Simulation summary

* amorphous InGaZnO4 of low density (5.53 g/cm³), O atom (bonded to 2 In and 2 Zn; 3.42 Å from the defect) at an O vacancy holding one H (charge -1; as H on metal; the missing O was bonded to 2 In and 1 Ga; nearest metals In at 1.9 Å, Ga at 1.9 Å, In at 2.1 Å, Zn at 3.9 Å and Zn at 3.9 Å): DFT (r2SCAN) (remark: not checked against measurements; a learned potential made the glass; metals trap two of the electrons, and in HSE06 such forms are almost never as stable as charge +1; without the cell's charged background, about 0.2 eV higher per unit of positive charge; with the core hole its sign may differ) initial-state chemical shift of the O 1s binding energy from its mean in the defect-free film -0.23 eV, defect-induced initial-state shift in the O 1s binding energy of the same atom -0.06 eV